Calculated properties

1. trigonal Co2NiAg3 (P3m1), (0001)-plane biaxial strain: -1%: r2SCAN magnetic moment 0.7 μB per atom
2. PdAuAg2Sn6 (P2): mBEEF density of states within about 0.2 eV of the Fermi level 0.381 states/eV per atom
3. rhombohedral In3GaAl3As7 (R3m): PBEsol calculated band gap 0.2 eV
4. tetragonal Pt3AgIn2 (P4/mmm): LDA formation energy -0.3 eV per atom
5. As2SeS2O2 (C2/c): r²SCAN-L hole mass (harmonic mean over directions) 0.684 m_e
6. MgLi5Mn3Ni3 (Imm2): PBEsol density of states within about 0.4 eV of the Fermi level 0.593 states/eV per atom, spin polarisation near the Fermi level -44.88 %, largest spin moment on one atom 3.759 μB
7. AgHg2AlSe4 (I-42m): r2SCAN electron effective mass 0.06 electron masses
8. SbNO (I212121), -4.5% uniaxial strain along [001], other dimensions held: HSE06 calculated smallest direct gap 2.894 eV, hole mass (harmonic mean over directions) 3.013 m_e, energy relative to the unstrained cell 4.294 meV/atom, uniaxial stress, positive in tension -1.460 GPa